Calculated properties

r2SCAN meta-GGA gives TiAu2 (Cmcm) a magnetization M of 0.00 μB/atom.

r²SCAN+D4 predicts that LuOCl (R-3m) (orbitals: Cl Lu O) has a computed band gap Eg of an isolated single layer of 5.10 eV.